First-principles data

amorphous Al2O3 with 7.2 OH per nm², WCl5 adsorbed, 1.11 nm² cell, gas at 10 Pa / transition-state theory on rev-vdW-DF2//r²SCAN+rVV10 (remark: not checked against measurements; includes a surface proton's move; one patch of a glass that a learned potential made; the adsorbed molecule has a nearly broken bond; the slab has a lower form) / log10 θ$_{mol}$,eq (fractional, non-reactive) at 250 °C: 0.0
amorphous WO$_{3}$ with 4.1 OH/nm² (model of the native oxide on W), bis(ethylcyclopentadienyl)ruthenium adsorbed on a full inhibitor layer of butylphosphonic acid (bound by BuPO3H2 + OH* → PC4H10O3* + H2O; 1.4 per nm²), less one molecule per cell,, lateral cell area 1.46 nm², under 10 Pa of gas / transition-state theory on HSE06-D3(BJ)//r²SCAN+rVV10 (remark: not checked against measurements; one patch of a glass that a learned potential made; with estimated vibrations) / log10 θ$_{mol}$,eq (fractional, non-reactive) at 250 °C: -0.9
bare (110) face of tungsten, bis(ethylcyclopentadienyl)ruthenium adsorbed on a full inhibitor layer of acetylacetone (enol) (bound by Hacac → C5H7O2* + ½ H2; 2.7 per nm²), lateral cell area 1.48 nm², under 10 Pa of gas / transition-state theory on rev-vdW-DF2//r²SCAN+rVV10 (remark: not checked against measurements; with estimated vibrations) / log10 θ$_{mol}$,eq (fractional, non-reactive) at 250 °C: -8.7
bare (0001) face of cobalt, bis(ethylcyclopentadienyl)ruthenium adsorbed on a full inhibitor layer of acetic acid (bound by AcOH → C2H3O2* + ½ H2; 6.8 per nm²), less one molecule per cell,, lateral cell area 1.47 nm², under 10 Pa of gas / transition-state theory on optB88-vdW//r²SCAN+rVV10 (remark: not checked against measurements; with estimated vibrations) / log10 θ$_{mol}$,eq (fractional, non-reactive) at 250 °C: -4.6
amorphous SiO2 with 4.1 OH per nm², MoO2Cl2 adsorbed on a full inhibitor layer of (3-aminopropyl)triethoxysilane (bound by APTES + H* → SiC7H18NO2* + C2H6O; 1.4 per nm²), less one molecule per cell,, 1.45 nm² cell, gas at 10 Pa / transition-state theory on optB88-vdW//r²SCAN+rVV10 (remark: not checked against measurements; one patch of a glass that a learned potential made; the slab has a lower form; with estimated vibrations) / log10 θ$_{mol}$,eq (fractional, non-reactive) at 400 °C: -5.1
non-crystalline TiO$_{2}$ with 4.1 surface OH groups per square nanometer, MoCl5 adsorbed on a full inhibitor layer of aniline (bound by aniline + OH* → C6H6N* + H2O; 2.7 per nm²), less one molecule per cell,, lateral cell area 1.46 nm², under 10 Pa of gas / transition-state theory on r²SCAN+rVV10 (remark: not checked against measurements; one patch of a glass that a learned potential made; with estimated vibrations) / log10 θ$_{mol}$,eq (fractional, non-reactive) at 400 °C: -1.6
hydroxylated monoclinic ZrO2(-111), with 4.5 bridging OH per nm², butanethiol adsorbed, 1.33 nm² cell, gas at 10 Pa / transition-state theory on optB88-vdW//r²SCAN+rVV10 (remark: not checked against measurements; includes a rearrangement of the surface) / log10 θ$_{mol}$,eq (fractional, non-reactive) at 250 °C: -2.9
non-crystalline Ta$_{2}$O$_{5}$ with 4.7 surface OH groups per square nanometer, MoCl5 adsorbed on a full inhibitor layer of aniline (bound by aniline + OH* → C6H6N* + H2O; 3.9 per nm²), lateral cell area 1.27 nm², under 10 Pa of gas / transition-state theory on rev-vdW-DF2//r²SCAN+rVV10 (remark: not checked against measurements; its electronic state is in doubt; one patch of a glass that a learned potential made; the adsorbed precursor is ionized, so this holds only at about one per cell; the slab has a lower form; with estimated vibrations) / log10 θ$_{mol}$,eq (fractional, non-reactive) at 400 °C: -8.2
bare Mo(110), MoCl5 adsorbed on a full inhibitor layer of butanethiol (bound by BuSH → C4H9S* + ½ H2; 5.9 per nm²), 1.54 nm² cell, gas at 10 Pa / transition-state theory on r²SCAN+rVV10 (remark: not checked against measurements; each molecule is taken to wait as the bound ion; it binds more strongly between the inhibitors; the adsorbed precursor is ionized, so this holds only at about one per cell; with estimated vibrations) / log10 θ$_{mol}$,eq (fractional, non-reactive) at 400 °C: -0.8
amorphous Si3N4 with 4.3 NH2 and 4.3 NH per nm², tetrakis(dimethylamido)molybdenum adsorbed, 1.16 nm² cell, gas at 10 Pa / transition-state theory on r²SCAN+rVV10 (remark: not checked against measurements; one patch of a glass that a learned potential made; the reference surface relaxed to a lower form; the slab has a lower form) / log10 θ$_{mol}$,eq (fractional, non-reactive) at 250 °C: -7.4
non-crystalline HfO$_{2}$ with 6.7 surface OH groups per square nanometer, dimethylbis(methylcyclopentadienyl)hafnium adsorbed on a full inhibitor layer of acetic acid (bound by AcOH + OH* → C2H3O2* + H2O; 6.7 per nm²), less one molecule per cell,, lateral cell area 1.19 nm², under 10 Pa of gas / transition-state theory on HSE06-D3(BJ)//r²SCAN+rVV10 (remark: not checked against measurements; one patch of a glass that a learned potential made; with estimated vibrations) / log10 θ$_{mol}$,eq (fractional, non-reactive) at 250 °C: -7.4
bare TiN(100), MoOCl4 adsorbed on a full inhibitor layer of butanethiol (bound by BuSH → C4H9S* + ½ H2; 5.6 per nm²), 1.78 nm² cell, gas at 10 Pa / transition-state theory on rev-vdW-DF2//r²SCAN+rVV10 (remark: not checked against measurements; its electronic state is in doubt; the adsorbed precursor is ionized, so this holds only at about one per cell; the reference layer relaxed to a lower form; with estimated vibrations) / log10 θ$_{mol}$,eq (fractional, non-reactive) at 400 °C: -6.3